DFT results

orthorhombic SiP2 [Pbam]; r²SCAN+rVV10; electron effective mass along c: 0.14 m₀; electron effective mass along b: 1.4 m₀; a-axis electron effective mass: 1.8 m₀
Cu2GeSiTe4 [Fmm2, no. 42]; r²SCAN+rVV10; plasma frequency: 0.55 eV; v_F,rms: 3.27 ×10⁵ m/s; ρλ: 579 ×10⁻¹⁶ Ω m²; smallest intraband plasma frequency: 0.41 eV; maximum plasma frequency: 0.72 eV; resistivity scaling figure of merit ρλ for the best axis: 333 ×10⁻¹⁶ Ω m²
Ag2AlS3 [Imm2, no. 44]; r²SCAN; PDOS(E_F) of silver 4d orbitals per eV per atom of Ag: 0.40; PDOS(E_F) of aluminum 3p orbitals per eV per atom of Al: 0.031; PDOS(E_F) of sulfur 3p orbitals per eV per atom of S: 0.65
Ag2ZnAl3 [P63/mmc, no. 194]; r²SCAN; interband ε_2 at 0.5 eV: 203; interband ε_2 at 0.75 eV: 109; interband ε_2 at 1 eV: 68; interband ε_2 at 1.25 eV: 53; interband ε_2 at 1.5 eV: 39; interband ε_2 at 2 eV: 25
SrInSn [P-6m2, no. 187]; r²SCAN; wavelength at the reflectance minimum: 700 nm; R_min at the reflectivity dip: 36 %
Y4Ni3Ga16 [P4/mmm]; r²SCAN; R at λ = 450 nm: 63 %; R at λ = 550 nm: 62 %; R at λ = 633 nm: 60 %; R at λ = 650 nm: 61 %
K2NiF4-type Cs2CdCl4 [I4/mmm]; r²SCAN+rVV10; density-of-states mass of conduction electrons: 0.53 m₀; effective conduction band density of states (300 K): 9.7e+18 cm^-3; splitting between the lowest and second-lowest conduction bands: 2.08 eV; hole effective mass m_h*: 1.5 m₀; hole DOS mass m_dh: 3.2 m₀; effective density of states for holes at T = 300 K: 1.4e+20 cm^-3
Sr3Zn3In2 [Cmcm, no. 63]; r²SCAN; mean Bader charge on strontium atoms: 1.30 e; mean Bader charge on zinc atoms: -0.81 e; mean Bader charge on indium atoms: -0.73 e
VZn15 [P-6m2, no. 187]; r²SCAN; G: 35.1 GPa; Young's modulus: 93.7 GPa; transverse contraction ratio: 0.34; crystal density: 7.54 g/cc; B: 94.8 GPa; universal elastic anisotropy index: 0.10
La8In2Bi [C2/m]; r²SCAN; plasma frequency: 2.08 eV; v_F,rms: 2.24 ×10⁵ m/s; ρλ: 27.7 ×10⁻¹⁶ Ω m²; smallest intraband plasma frequency: 1.89 eV; maximum plasma frequency: 2.28 eV; resistivity scaling figure of merit ρλ for the best axis: 22.9 ×10⁻¹⁶ Ω m²
TlYCdCl6 [P-31c, no. 163]; r²SCAN+rVV10 shifted to the HSE06 gap; long-wavelength refractive index: 1.80; high-frequency relative permittivity: 3.25; real refractive index (589 nm): 1.84; long-wavelength refractive-index anisotropy: 0.007; double refraction for 589 nm light: 0.008; Abbe number (ν_d): 30
MgAu14Ga [P4/mmm]; r²SCAN; interband ε_2 at 0.5 eV: 103; interband ε_2 at 0.75 eV: 39; interband ε_2 at 1 eV: 17; interband ε_2 at 1.25 eV: 9.8; interband ε_2 at 1.5 eV: 6.6; interband ε_2 at 2 eV: 5.1